Calculated properties

We ran r²SCAN on HSE06 geometries on Ag on the Hf site (Ag_Hf) in monoclinic HfO2 in P21/c (charge 0, spin 1/2, about C1 symmetry, nucleus: O with 1 Ag at 1.97 Å and 2 Hf at 2.09 to 2.12 Å, 2.76 Å from the atom with the most spin) and found that its ¹⁷O quadrupolar coupling constant CQ is -6.83 MHz and its integrated spin magnetization in the atom's Voronoi volume is 0.025 electrons.
We ran LAK on r²SCAN geometries on a Zn atom (bonded to 4 O; 3.23 Å from the defect) at an O vacancy (charge +2; the missing O was bonded to 1 Ga and 2 Zn; nearest metals Zn at 2.0 Å, Ga at 2.0 Å, Zn at 2.2 Å, Ga at 3.2 Å and Zn at 3.2 Å) in amorphous gallium-zinc oxide (1:2 Ga:Zn) (remark: such values missed their lab check; a learned potential made the glass; includes a lasting rearrangement of the glass) and found that its ⁶⁷Zn quadrupolar coupling constant C_Q is -9.3 MHz.
We ran r²SCAN+rVV10 on initially bare (110)-oriented GaAs after a surface uptake of 6.7 × 10¹⁴ HCl/cm² (1.35 nm² cell) (remark: a rebuilt layer, which a real surface needn't reach; this method missed its lab check on level shifts) and found that its shift of the vacuum level from the unmodified surface, relative to the potential deep in the slab is -0.47 eV.
When the gas-phase dissociation Mg(EtCp)(NH2) → Mg(NH2) + EtCp is calculated with PBE0-D3(BJ)//ωB97X-D3(BJ) (remark: not checked against measurements), the bond strength (BDE, 0 K) is 3.36 eV.
When Fe migration by the vacancy mechanism in ZrC in Fm-3m (on Zr's site, paired with a vacancy of Zr) is calculated with RPBE on r²SCAN geometries, the magnetic moment of the iron atom in the minimum-energy configuration is 1.59 μ_B.
When the reaction OH(surface) + 1/2 Cl2(g) → Cl(surface) + 1/2 O2(g) + 1/2 H2(g) on α-quartz SiO2(10-10) with 7.6 vicinal silanols per nm², after replacing 2.3 OH per nm² by Cl (1.31 nm² cell) is calculated with HSE06//r²SCAN+rVV10 (remark: not checked against measurements), the average reaction energy from zero to this coverage is 2.17 eV.
When a pair made of a substitutional Sn impurity and a substitutional N impurity (Sn_Ge–N_Ge) in Ge (in its lowest form at each charge) is calculated with r²SCAN, the (1+/0) defect level above the top of the valence band is 0.03 eV, the pressure coefficient of ε(+1/0) − EV is 12 meV/GPa and the d[EC − ε(+1/0)]/dP is 34 meV/GPa.
When t-Hf0.25Zr0.75O2:Ga (P42/nmc) with 12.5% Ga on the cation sublattice and 3.12% charge-compensating V_O on the O sublattice (stress-free, one quasi-random Zr21Hf7Ga4O62 cell) is calculated with r²SCAN+rVV10 (remark: this method missed its lab check; the tetragonal cell is distorted, and is tetragonal only on average), the one third of the trace of the static dielectric tensor at fixed strain is 26.2, the lowest principal low-frequency permittivity at constant strain, electronic plus ionic is 23.4, the intermediate principal clamped static permittivity ε^S is 26.9 and the ε_max^S (static, largest principal value) is 28.4.